Computed values

glassy In2O3, 72 In atoms, pristine, quenched model 6 by r2SCAN with semicore states (remark: such values missed their lab check, which had only other elements; a learned potential made the glass) => all-site mean magnitude of C_Q (e²qQ/h) for ¹¹⁵In 207 MHz, mean absolute ¹¹⁵In quadrupolar coupling constant C_Q over the 3 sites coordinated by 4 O atoms 252 MHz, mean absolute ¹¹⁵In quadrupolar coupling constant C_Q over the 25 sites coordinated by 5 O atoms 226 MHz, mean absolute ¹¹⁵In quadrupolar coupling constant C_Q over the 43 sites coordinated by 6 O atoms 194 MHz
gaseous NbCl5(NHMe2), name: pentachloro(dimethylamine)niobium by binary-encounter-Bethe (BEB) theory on G0W0 levels//ωB97X-D3(BJ) (remark: not checked against measurements) => electron-impact ionization rate constant (Maxwellian EEDF, T_e = 2 eV) 6.1e-16 m³/s, electron-impact ionization rate constant (Maxwellian EEDF, T_e = 3 eV) 5.8e-15 m³/s, electron-impact ionization rate constant (Maxwellian EEDF, T_e = 5 eV) 4.1e-14 m³/s, electron-impact ionization rate constant (Maxwellian EEDF, T_e = 10 eV) 2.2e-13 m³/s
Si2CN4 (space group Aea2), copper dopant on a silicon site by G0W0@r2SCAN + r2SCAN relaxation energies (remark: less sure for a partly filled d or f shell; an unsure finite-size correction; the carriers may be the host's own; a charge may not be stable; the host's gap may be too narrow; not converged with the cell's size; not checked against measurements) => (3-/2-) charge transition level above the VBM 5.83 eV
InAlP2 (P-4m2) containing 1.4×10²¹ Be atoms/cm³ in place of 12.5% of the In atoms, ordered alloy, neutral dopants in a periodic supercell, undoped r2SCAN lattice parameters, without SOC by LAK on r2SCAN geometries (remark: not checked against measurements) => shift of the valence band maximum on doping, referenced to the host atomic cores 0.093 eV, unfolded spectral weight of the valence band maximum 96 %, Be contribution to the valence band maximum 1.1 %, CBM shift upon doping, with host-core alignment 0.109 eV, fraction of spectral weight preserved at the conduction band edge 98 %, Be contribution to the conduction band minimum 2.5 %
elementary step CH3CH2OH* → CH2CH2OH* + H* on C2H5-covered Ru(0001) with 4.9 preadsorbed C2H5 per nm², A = 1.02 nm² by RPBE//rev-vdW-DF2 (remark: the layer has a lower arrangement that the search missed; the search may have missed a lower arrangement of the layer) => reverse barrier height, E_b,rev, from products at infinite separation on the surface 0.78 eV, transition-state energy relative to the gas-phase reactant 1.90 eV, difference in gas-referenced transition-state energy between the covered and clean surfaces (covered − clean) 1.06 eV
amorphous oxide with a metal composition of In:Ga:Zn = 1:3:2, O atom (bonded to 2 Ga and 2 Zn; 3.25 Å from the defect) at an O vacancy holding one H (charge -1; as H on metal; the missing O was bonded to 2 Ga and 2 Zn; nearest metals Ga at 1.8 Å, Zn at 2.2 Å, Ga at 2.4 Å, Zn at 3.3 Å and Ga at 3.6 Å) by r²SCAN (remark: not checked against measurements; a learned potential made the glass; metals trap two of the electrons, and in HSE06 such forms are almost never as stable as charge +1; without the cell's charged background, about 0.2 eV higher per unit of positive charge; with the core hole its sign may differ) => initial-state chemical shift of the O 1s binding energy from its mean in the defect-free film 0.28 eV, ΔE_B(O 1s, initial state) with respect to the same site in the defect-free cell -0.13 eV
hydroxylated alpha-phase Al2O3 (0001) with 15.3 × 10¹⁴ bridging OH groups per cm², V atom (in C6H14O3V; bonded to 3 O, and to O of the surface) of the adsorbed product of the step O-H* + VO(OiPr)3 → O-VO(OiPr)2* + iPrOH, coverage 0.73 × 10¹⁴ cm⁻² by PBEsol ΔSCF on r2SCAN+rVV10 geometries (remark: its lab check passed, but had no case like this; its calibration, in a metal, may not carry over; the product may have lower forms; less sure, as electrons probably drifted into a level that the hole pulls down; less sure for a transition metal in a compound) => V 2p3/2 binding energy (referenced to the vacuum level of the adsorbate-free surface, calibrated to one measured line) 520.71 eV
hexagonal La2O3 (space group P-3m1), pair made of a zirconium dopant on a lanthanum site and a native oxygen interstitial, lowest-energy configuration for each charge state by DD-r2SCAN (remark: not checked against measurements) => lowest principal value of the elastic dipole tensor for q = -1, E_F = E_VBM (positive = expansive) 1.4 eV, elastic dipole tensor, middle principal component, q = -1, E_F at VBM, positive if the defect expands the lattice 1.4 eV, highest principal component of the elastic dipole tensor, P_max (charge state -1, Fermi level at the valence band maximum, positive for expansion of the host) 8.0 eV
acetic acid adsorbed on bare Ge(111), with adatoms and rest atoms (2×2), coverage 0.60 per nm², reacted: 1 of its O on 1 Ge, 1 of its C on 1 Ge, inserted into a surface bond, and in the surface 1 Ge-Ge bond opened by rev-vdW-DF2//r2SCAN+rVV10 (remark: the same calculation in r2SCAN+rVV10 missed its lab check; other products may be lower) => adsorption energy of the reacted state relative to the gas-phase molecule (negative if exothermic) -0.31 eV
Si3H8* dissociation into SiH3SiHSiH3* and H* on Si-terminated Mo3Si(110) with 17.0 preadsorbed O atoms per nm², A = 1.35 nm² by optB88-vdW//rev-vdW-DF2 (remark: the same calculation in rev-vdW-DF2 missed its lab check on clean surfaces' barriers; the layer has a lower arrangement that the search missed; the saddle has no imaginary mode on a rigid slab; the surface itself rearranges; counts from the reactant's rearranged layer; the top may be too high, as its layer is in a higher form than the reactant's; the search may have missed a lower arrangement of the layer; may include a further rebuilding of the surface) => transition-state energy relative to the gas-phase reactant 0.67 eV
aqueous cleavage of the Si-H bond of Si(OH)3-H by HF with H3O⁺, 3 additional explicit water molecules, 1 M preassociated etchant, associative pathway by LC-ωPBE-D3(BJ)/SMD//B3LYP-D4 (remark: this method missed its lab check) => overall free-energy barrier ΔG‡ (25 °C, largest climb from the reactants or any earlier minimum) 77.5 kJ/mol, log10 of the Eyring rate constant per bond (s⁻¹) at 25 °C and 1 M preassociated etchant -0.8
GaP, hafnium dopant on a gallium site, charge 0, spin 1/2, about D2 symmetry, nucleus: P with 3 Ga at 2.35 to 2.36 Å and 1 Hf at 2.49 Å, 2.49 Å from the atom with the most spin, mean of 4 alike by r2SCAN on HSE06 geometries (remark: the isotropic part lacks core polarization) => A_iso(³¹P) -43.6 MHz, b(³¹P) (A∥ = a + 2b) 1.66 MHz